[DFT (r2SCAN)] LiErS2 (P63mc): heat of formation = -2.11 eV atom⁻¹
[DFT (r2SCAN)] CuLu2NaS4 (C2/m): heat of formation = -1.79 eV atom⁻¹
[r²SCAN+D4] N3S4Br3 (P21/m): heat of formation = 0.30 eV atom⁻¹
[r²SCAN+rVV10] Ta4C2PO2 (P63/mmc): heat of formation = -1.42 eV atom⁻¹
[DFT (r2SCAN)] Li2Mn2O3 (I-4m2): heat of formation = -1.90 eV atom⁻¹
[DFT (PBE)] Hg2AsCl2 (C2/m): heat of formation = -0.45 eV atom⁻¹
[DFT (PBE)] LuB (R-3m): heat of formation = -0.47 eV atom⁻¹
[DFT (r2SCAN)] Zn2IrLi (Fm-3m): heat of formation = -0.37 eV atom⁻¹
[r²SCAN+rVV10] Th2LaPS4 (Pna21): heat of formation = -2.21 eV atom⁻¹
[DFT (PBE)] SnLi8As (P-3m1): heat of formation = -0.45 eV atom⁻¹
[DFT (r2SCAN)] NiMgGe (Cmcm): heat of formation = -0.28 eV atom⁻¹
[DFT (r2SCAN)] Si2O5H2 (Ccc2): heat of formation = -2.33 eV atom⁻¹; vs experimental value: Si2O5H2 (phase not stated): formation enthalpy -499.2 kcal/mol (298 K)
[r²SCAN+rVV10] MgCu2O4 (R-3m): heat of formation = -1.17 eV atom⁻¹
[DFT (PBE)] ZrIn2F6 (C2/c): heat of formation = -2.85 eV atom⁻¹
[HSEsol] BaAl2Se4 (P4/nbm): heat of formation = -1.50 eV atom⁻¹
[DFT (r2SCAN)] Zr3C2N (P63/mmc): heat of formation = -1.25 eV atom⁻¹